DFT results

trigonal SnPtS4 in P3m1 by PBE+D3(BJ) => lowest optical phonon at the zone centre (negative if imaginary) 29.66 cm⁻¹, mean electronic relative permittivity 10.83, long-wavelength refractive index (mean over directions) 3.291
hexagonal germanium carbide (GeC) in P63/mmc, 1 GPa by rev-vdW-DF2 => lowest optical phonon at the zone centre (negative if imaginary) -26.57 cm⁻¹
cubic barium hexaboride (BaB6) in Pm-3m, -1.5% equibiaxial strain in (111) by PET-OMat-S (machine-learned potential) => lowest optical phonon at the zone centre (negative if imaginary) 176.0 cm⁻¹
tetragonal Al5P2As2Sb in I-4m2 by DFT-LDA => lowest optical phonon at the zone centre (negative if imaginary) 59.60 cm⁻¹
rutile iridium oxide, uniaxial strain ∥ [110]: -1% by r²SCAN => lowest optical phonon at the zone centre (negative if imaginary) 176.2 cm⁻¹
hexagonal hafnium diboride, uniaxial strain ∥ [0001]: +0.8% by GGA-PBEsol => lowest optical phonon at the zone centre (negative if imaginary) 446.6 cm⁻¹
rhombohedral Cu3TeS3Cl in R3m, +0.5% equibiaxial strain in (11-20) by GGA-PBE => lowest optical phonon at the zone centre (negative if imaginary) 54.39 cm⁻¹
MnIn2O4 in Fd-3m by r²SCAN => lowest optical phonon at the zone centre (negative if imaginary) 84.13 cm⁻¹
rhombohedral Li2BiNbO6 in R3 by PET-MAD-S 1.6 (machine-learned potential) => lowest optical phonon at the zone centre (negative if imaginary) 157.1 cm⁻¹
trigonal AlInN2 in P3m1 by DFT-LDA => lowest optical phonon at the zone centre (negative if imaginary) 144.6 cm⁻¹
MoP in P63/mmc by r²SCAN => lowest optical phonon at the zone centre (negative if imaginary) 171.0 cm⁻¹
In4TeSeS2 in P3m1 by PET-MAD-S 1.6+D3(BJ) (machine-learned potential) => lowest optical phonon at the zone centre (negative if imaginary) 19.93 cm⁻¹
Ba2TiNbO6 in P4/mmm by SevenNet-l3i5 (machine-learned potential) => lowest optical phonon at the zone centre (negative if imaginary) -85.49 cm⁻¹
trigonal In2PAs in P3m1 by PET-OMat-S+D3(BJ) (machine-learned potential) => lowest optical phonon at the zone centre (negative if imaginary) 28.81 cm⁻¹
tetragonal CdZnSe2 in P-4m2 by r2SCAN+D3(BJ)-ATM => lowest optical phonon at the zone centre (negative if imaginary) 53.10 cm⁻¹
Ga2TeSe, ultrathin sheet, +4.5% uniaxial strain along the shortest lattice vector, other dimensions fixed by GGA-PBE => lowest optical phonon at the zone centre (negative if imaginary) 46.91 cm⁻¹
B3 zinc oxide, -1% equibiaxial strain in (111) by PBEsol+D3(BJ) => lowest optical phonon at the zone centre (negative if imaginary) 413.0 cm⁻¹
CuPt-type InGaP2, uniaxial strain ∥ [0001]: +1% by PET-OMat-S (machine-learned potential) => lowest optical phonon at the zone centre (negative if imaginary) 59.10 cm⁻¹
trigonal Cd3HgS4 in P3m1 by r²SCAN => lowest optical phonon at the zone centre (negative if imaginary) 24.43 cm⁻¹
trigonal InGaSb2 in P3m1 by GGA-PBE => lowest optical phonon at the zone centre (negative if imaginary) 59.58 cm⁻¹
rhombohedral HfNiSi4 in R-3m by MACE-MPA-0 (machine-learned potential) => lowest optical phonon at the zone centre (negative if imaginary) 96.24 cm⁻¹
PbSnSeTe in R3m, -1.2% biaxial strain in the (0001) plane by DFT-LDA => lowest optical phonon at the zone centre (negative if imaginary) 44.17 cm⁻¹
rock-salt silver fluoride in Fm-3m, uniaxial strain ∥ [001]: -2.4% by optB88-vdW (remark: doubtful) => lowest optical phonon at the zone centre (negative if imaginary) 150.0 cm⁻¹
Al3AsSb2 in P3m1, +3% biaxial strain in the (11-20) plane by GGA-PBE => lowest optical phonon at the zone centre (negative if imaginary) 49.20 cm⁻¹